| crystal | symmetry | case | method | distance from Te to its nearest atom (in the bulk, charge +1) [Å] | Löwdin charge of Te (in the bulk, charge +1) [e] |
|---|---|---|---|---|---|
| AlSb | F-43m | Te_Sb at the Sb core of the 90° Shockley partial dislocation, Burgers vector 1/6⟨112⟩, line along ⟨110⟩, glide plane (111), core structure: glide set, with the double-period reconstruction, one defect per 17.5 Å of line | DFT (r2SCAN) | 2.77 | 0.12 |